First-principles data

Q: What does HSEsol give for Ru5CuAl6 (C2/m)?
A: The N(E) within ~0.4 eV of EF is 0.275 states/eV per atom.

Task: estimate the GGA-PBEsol result for tetragonal MoSiC₂ (P4̄m2, #115).
Answer: N(E) within ~0.4 eV of EF 0.635 states/eV per atom, G_VRH 65.62 GPa, VRH-averaged elastic modulus E 178.8 GPa, c11 337.1 GPa, c12 113.7 GPa and c13 178.0 GPa

Task: estimate the r²SCAN result for neutral antisite La on the Ta sublattice in tetragonal LaTa₂Ir₂ (I4/mmm, #139) (cell size N_atoms = 25).
Answer: N(E) within ~0.4 eV of EF 0.563 states/eV per atom

Q: What does GGA-PBEsol give for Sn substituting for Zr in hexagonal Zr₂S (P6₃/mmc, #194) (site fraction 1/16)?
A: The N(E) within ~0.4 eV of EF is 0.578 states/eV per atom.

Q: What does vdW-DF2 give for CaCu11Si (P-1)?
A: The N(E) within ~0.4 eV of EF is 0.309 states/eV per atom.

Task: estimate the WC result for LiUFe4P4 (Cmmm).
Answer: N(E) within ~0.4 eV of EF 0.869 states/eV per atom

Task: estimate the r2SCAN+rVV10 result for Pb substituting for Ga (site 1 of 3) in La2Pt3InGa4 (C222) (1 in 12).
Answer: N(E) within ~0.4 eV of EF 0.489 states/eV per atom

Q: What does GGA-PBEsol give for orthorhombic HfW₂TiO₈ (Immm, #71)?
A: The N(E) within ~0.4 eV of EF is 0.346 states/eV per atom.

Task: estimate the DFT-LDA result for neutral interstitial Si in rhombohedral Y₈Si₃PTe₄ (R3̄m, #166) (cell size N_atoms = 32).
Answer: N(E) within ~0.4 eV of EF 0.305 states/eV per atom

Q: What does HISS give for tetragonal ZrNbMo₂Cr₄C₄ (I4mm, #107)?
A: The N(E) within ~0.4 eV of EF is 0.427 states/eV per atom.

Q: What does GGA-PBEsol give for Sn substituting for Nb in rhombohedral CrTa₂NbC₄ (R3m, #160) (site fraction 1/4) (remark: doubtful: this method may have relaxed the cell to another structure than the given one)?
A: The N(E) within ~0.4 eV of EF is 0.450 states/eV per atom, the near-EF spin polarization is 9.33 %, the total spin moment per cell is 3.328 μ_B and the highest spin moment of any atom is 1.404 μ_B.

Q: What does HSE give for a neutral Cu monovacancy (site 3 of 3) in monoclinic NiCu₃ (C2/m, #12) (cell size N_atoms = 32)?
A: The N(E) within ~0.4 eV of EF is 0.241 states/eV per atom.

Task: estimate the r2SCAN+rVV10 result for Cr substituting for Ru in hexagonal Ba₃ZrRu₂O₉ (P6₃/mmc, #194) (site fraction 1/4).
Answer: N(E) within ~0.4 eV of EF 0.232 states/eV per atom, near-EF spin polarization -9.74 %, total spin moment per cell 2.048 μ_B and highest spin moment of any atom 2.217 μ_B

Q: What does HSE give for Li substituting for Ga (site 1 of 5) in triclinic ZnIn₄Ga₅ (P1, #1) (site fraction 1/15)?
A: The N(E) within ~0.4 eV of EF is 0.352 states/eV per atom.

Q: What does r²SCAN give for Hg substituting for Al (next to 1 Al and 4 Au) in tetragonal Ba₂Au₂Al₆Si₃ (I4mm, #107) (site fraction 1/12)?
A: The N(E) within ~0.4 eV of EF is 0.317 states/eV per atom.

Task: estimate the HSE result for triclinic TaW (P1̄, #2).
Answer: N(E) within ~0.4 eV of EF 0.605 states/eV per atom